Simulation summary

[MACE-MPA-0 (machine-learned potential)] PtNi7Si8 (Cm), under uniaxial strain of +3% in the [010] direction: ΔE vs. the undeformed cell = 1.981 meV atom⁻¹, tension-positive uniaxial stress = 1.713 GPa
[PBE+D3(BJ)] Ca2H2ClBr (P4mm), -3% biaxial strain parallel to (001), zero out-of-plane strain: ΔE vs. the undeformed cell = 13.03 meV atom⁻¹, direction-averaged in-plane stress σip (positive for tension) = -4.083 GPa